Calculated properties

Task: estimate the PBE0 result for Ti2SnO6 (C2).
Answer: computed bandgap energy 6.08 eV